With DFT (PBEsol), we obtain for La on the Sr site (site 2 of 2) in BaSr2Cu (space group R3m, #160) (substitution level 1/14) a mean density of states in a window of roughly ±0.4 eV centred on EF of 1.090 states/eV per atom.
Calculations on a neutral vacant La site in LaCo2BP (space group I4mm, #107) (supercell size: 25 atoms, reference: pure elements) with DFT (r2SCAN) yield an E_f of 3.4 eV.
Calculations on Pb on the Sn site (site 3 of 4) in NiAuSn6 (space group C2/m, #12) (substitution level 1/24) with DFT (PBEsol) yield an energy of substitution of 0.3 eV.
Calculations on In2Pd4SnSbBi2 (space group Cm) with DFT (r2SCAN) yield a calculated density of 9.623 g/cm^3, a nearest-neighbor distance averaged over all atoms of 2.736 Å, a cell length a of 13.59 Å, a b of 4.381 Å, a cell length c of 9.900 Å and a β angle of the conventional unit cell of 129.7 deg.
With HSE06+D3, we obtain for Ga4Al4Te3SeS4 (space group P3m1, #156) an average volume per atom of 26 A^3/atom.
With DFT (r2SCAN), we obtain for a (100) slab of InGaPSb (space group Pmm2, #25) (t_film = 6.3 Å) a surface energy γ of 0.5 J/m2.
Calculations on ilmenite magnesium titanate with DFT (PBEsol) yield a cell length a of 5.050 Å and a cell length c of 13.86 Å. In experiments on it, a = 5.054, c = 13.898 Å (geikielite, ilmenite type, 299 K, X-ray diffraction).
Calculations on Zn on the Ga site (site 2 of 2) in In3Ga2Al3N8 (space group Cmm2, #35) (substitution level 1/4) with DFT (r2SCAN) (remark: doubtful) yield a total spin magnetic moment of the cell of 0.332 μB and a maximum site-projected spin moment of 0.105 μB.
With TASK, we obtain for a sheet of FeWO4Cl (space group P4/nmm) (2 layers) (remark: not the ground state) an electron affinity of 6.4 eV.
Calculations on a (110) slab of AuAgIn (space group I4mm, #107) (t_film = 10.1 Å) with r²SCAN+SOC (remark: doubtful: it includes the strain energy of another functional's geometry) yield a surface energy γ of 0.5 J/m2.
Calculations on a neutral Al antisite on the In site (site 1 of 2) in In2GaAl3P6 (space group C2, #5) (36-atom host supercell) with optB86b-vdW yield a theoretical max. energy gap near EF of 1.579 eV and a theoretical E_LUMO − E_HOMO of 1.579 eV.
With DFT (PBEsol), we obtain for the (11-20) surface of FrICl2 (space group R-3m) (9.5 Å film) a surface energy γ of 0.1 J/m2.
With HSEsol, we obtain for Pb substituting for Ir in Mo3Ir (space group Pm-3n) (25% Pb) a mean density of states in a window of roughly ±0.4 eV centred on EF of 0.679 states/eV per atom.
Calculations on Ta2NbWRu2 (space group Cmmm) with hybrid DFT (HSE06) yield a mean density of states in a window of roughly ±0.4 eV centred on EF of 0.514 states/eV per atom.
Calculations on a neutral vacant Ti site in Ti2NbMn3 (space group P4/mmm, #123) (24-atom host supercell) with PBEsol+DMFT yield a long-time d-shell moment in the paramagnet (maximum over sites) of 1.890 μB and a largest instantaneous d-shell moment m_inst of 2.659 μB.
Calculations on a (100) slab of Ir3CuZn4 (space group I4/mmm, #139) (t_film = 4.2 Å) with r²SCAN+SOC (remark: doubtful: it includes the strain energy of another functional's geometry) yield a surface energy γ of 1.7 J/m2.